Simulation summary

Os(0001) on Ti-ended PbTiO3(100) (tetragonal perovskite structure) | r2SCAN+rVV10 (remark: this method failed a lab check: a work of adhesion's change between two substrates) | work of separation 1.92 J/m² | work of adhesion (at most twice the metal's surface energy) 1.92 J/m² | contact angle 118 degrees
interface between Ca(001) and β-gallia-type Ga2O3(100) | r2SCAN+rVV10 (remark: this method failed its lab check) | work of separation 1.54 J/m² | work of adhesion (at most twice the metal's surface energy) 1.10 J/m² | contact angle 0 degrees
Pd2B on ZnO(000-1) | DFT (r2SCAN) | interface energy 0.93 J/m²
tetragonal CoPt(001)/cubic MnS(100) interface | r2SCAN+rVV10 with HSE06 band edges (remark: this method failed a lab check: a barrier's change between two metals on one substrate) | electron barrier 0.83 eV | hole barrier 1.99 eV
Ba3Ir on amorphous ZrO2 | DFT (r2SCAN) (remark: a learned potential made the glass) | work function of the parted electrode 2.330 eV
1L-Sb2Te3/1L-phosphorene | HSE06 with r2SCAN's spin-orbit shift | calculated lower sheet's gap 1.554 eV | calculated upper sheet's gap 0.718 eV
crystalline AuNb electrode on a-Al2O3, interfacial oxygen 4.5 nm⁻² | DFT (r2SCAN) (remark: a learned potential made the glass; this method failed its lab check) | effective work function 4.631 eV
Fm-3m LaN(100) on P-62m CaP(10-10) | r2SCAN+rVV10 | work of separation 0.96 J/m² | shortest distance across 2.61 Å | interface dipole -0.59 eV
Si channel with an a-Zr0.8Y0.2O1.9 dielectric | DFT (r2SCAN) (remark: a learned potential made the glass; this method failed its lab check) | insulator density 5.352 g/cm³ | insulator's optical permittivity 4.465
WC contact to GaN(0001) | r2SCAN with HSE06 band edges (remark: this method failed its lab check) | electron barrier 0.77 eV | hole barrier 2.38 eV
tetragonal BaWO4(001)/cubic AlP(110) junction | r2SCAN+rVV10 with HSE06 band edges | valence offset (film less substrate) -3.64 eV | conduction offset (film less substrate) 0.31 eV
NbO on ZnO(000-1) | r2SCAN with HSE06 band edges (remark: this method failed its lab check) | electron barrier -0.37 eV | hole barrier 2.87 eV